At the r²SCAN level, the (100) surface of AlBN2 [P-4m2] (12.6 Å film) shows a calculated E_g of 2.82 eV.
At the HISS+SOC level, a tetragonal TaRh₂Zn(100) slab [I4/mmm, no. 139] (slab thickness = 6.1 Å) shows a calculated E_g of 0.00 eV.